Task: estimate the r2SCAN+rVV10 result for AlBN<sub>2</sub> in No. 8 (-0.5% isotropic strain within the (100) plane).
Answer: total energy per atom referenced to zero strain 0.902 meV/atom and mean in-plane normal stress in the tension-positive convention -2.938 GPa

Task: estimate the DFT-LDA result for zirconium trisulfide in No. 11 (+3% strain applied along the [010] axis).
Answer: total energy per atom referenced to zero strain 7.338 meV/atom and uniaxial tensile stress (negative in compression) 4.121 GPa

Task: estimate the r2SCAN+D4 result for BaSr<sub>5</sub>SSe<sub>3</sub>Te<sub>2</sub> in No. 8 (-0.8% strain applied along the [100] axis).
Answer: total energy per atom referenced to zero strain 0.549 meV/atom and uniaxial tensile stress (negative in compression) -0.669 GPa

Q: What does SevenNet-l3i5 (machine-learned potential) give for B4PAs2Sb in R3m (+1% biaxial strain in the (11-20) plane)?
A: The total energy per atom referenced to zero strain is 2.143 meV/atom and the mean in-plane normal stress in the tension-positive convention is 2.361 GPa.

Q: What does r2SCAN0 give for In<sub>2</sub>AlBAs<sub>4</sub> in No. 38 (+2.25% isotropic strain within the (001) plane)?
A: The total energy per atom referenced to zero strain is 8.335 meV/atom and the mean in-plane normal stress in the tension-positive convention is 2.551 GPa.

Task: estimate the PBEsol+D3 result for wurtzite CdS in P63mc (+3% biaxial strain in the (0001) plane).
Answer: total energy per atom referenced to zero strain 12.29 meV/atom and mean in-plane normal stress in the tension-positive convention 2.647 GPa

Q: What does GFN1-xTB (tight binding) give for InAl2P2As in I-4m2 (-1.2% uniaxial strain along [110])?
A: The total energy per atom referenced to zero strain is 0.568 meV/atom and the uniaxial tensile stress (negative in compression) is -0.658 GPa.

Task: estimate the GFN1-xTB (tight binding) result for SnGe<sub>2</sub> in No. 164 (+1% isotropic strain within the (0001) plane).
Answer: total energy per atom referenced to zero strain 1.766 meV/atom and mean in-plane normal stress in the tension-positive convention 1.033 GPa

Q: What does DFT (r2SCAN) give for Cs2TiSe3 in Cmcm (+2% biaxial strain in the (010) plane, other dimensions held)?
A: The total energy per atom referenced to zero strain is 4.481 meV/atom and the mean in-plane normal stress in the tension-positive convention is 0.967 GPa.

Task: estimate the PET-OMat-S (machine-learned potential) result for YTlSe<sub>2</sub> in No. 194 (+2% (0001) biaxial strain, out-of-plane dimension fixed).
Answer: total energy per atom referenced to zero strain 6.404 meV/atom and mean in-plane normal stress in the tension-positive convention 1.679 GPa

Task: estimate the MACE-MPA-0+D3(BJ) (machine-learned potential) result for wolframite-type nickel molybdate in No. 13 (-2% isotropic strain within the (001) plane) (remark: not the ground state).
Answer: total energy per atom referenced to zero strain 7.885 meV/atom and mean in-plane normal stress in the tension-positive convention -6.039 GPa

Task: estimate the DFT (PBEsol) result for TiSi<sub>2</sub>C<sub>3</sub> in No. 156 (-2% strain applied along the [0001] axis).
Answer: total energy per atom referenced to zero strain 5.605 meV/atom and uniaxial tensile stress (negative in compression) -7.884 GPa